Within WC, Na substituting for Ba in Ba2MgB6O12 (R-3) (1 in 4) is found to have a net spin moment of the cell of 1 μB and a largest spin moment on one atom of 0.189 μB.
Within DFT-PBE, Hf2Zr3NbN6 (No. 10) is found to have a density of states within about 0.4 eV of the Fermi level of 0.321 states/eV per atom.
Within DFT-PBEsol, C_N (next to 3 Mo and 3 W) in TaWMoN3 (No. 156) (1-in-12 replacement) is found to have a lattice constant a of 2.884 Å, a lattice constant c of 8.538 Å, a mean distance from the doped site to its 6 nearest neighbours of 2.168 Å and a change in volume per atom of 0.127 %.
Within DFT-r2SCAN, C_N (site 2 of 2) in β-Sn3N4 (1-in-16 replacement) is found to have a net spin moment of the cell of 1 μB and a largest spin moment on one atom of 0.541 μB.